Computed values

monoclinic LaPd9Au3 (C2/m, monoclinic); DFT (r2SCAN); Re(ε) at 633 nm: -2.5; imaginary part of the relative permittivity at 633 nm: 21
rhombohedral SrAc2HfO6 (R3, rhombohedral); DFT (r2SCAN); ab-plane effective electron mass: 0.47 mₑ; electron effective mass along [001]: 0.33 mₑ
hexagonal Y3Ru3Ge2Si (P-62m, hexagonal); DFT (r2SCAN); Drude plasma energy ħΩ_p: 3.01 eV; r.m.s. Fermi speed: 4.85 ×10⁵ m/s; resistivity–mean free path product (ρλ): 27.2 ×10⁻¹⁶ Ω m²; ω_p,min: 1.00 eV; largest intraband plasma frequency: 5.02 eV; best-axis ρλ: 9.94 ×10⁻¹⁶ Ω m²
monoclinic BaMg3Ga2 (C2/m, monoclinic); DFT (r2SCAN); Ba 5d projected DOS at the Fermi level (states/eV per Ba atom): 0.52; Ga 4s projected DOS at the Fermi level (states/eV per Ga atom): 0.024; Ga 4p projected DOS at the Fermi level (states/eV per Ga atom): 0.80
cubic Ra2ZnIrO6 (Fm-3m, cubic); r2SCAN shifted to the HSE06 gap; absorption coefficient at 589 nm from direct transitions: 2.5 per μm; maximum theoretical PV efficiency for a 0.5-micrometer-thick absorber (direct absorption only): 21.6 %
triclinic C12H24MnN10O8 (P-1, triclinic); r2SCAN+rVV10; occupation n_3d per Mn atom: 5.2; VBM-referenced center of mass of the occupied Mn 3d partial DOS: -1.69 eV; occupation n_2p per C atom: 2.5; VBM-referenced center of mass of the occupied C 2p partial DOS: -6.19 eV; occupation n_2p per O atom: 5.1; VBM-referenced center of mass of the occupied O 2p partial DOS: -5.61 eV
monoclinic Cu3Ag2Au2 (C2/m, monoclinic); DFT (r2SCAN) (remark: metallic, and in good metals electrons carry most of the heat); B/G ratio: 4.46; v_l: 3.72 km s⁻¹; transverse sound velocity: 1.54 km s⁻¹; average acoustic velocity: 1.75 km s⁻¹; Debye temperature T_D: 211 K; minimum lattice contribution to the thermal conductivity: 0.62 W/m·K
AgMg2GeSe4 (I-42m); r2SCAN+rVV10; bulk modulus K: 49 GPa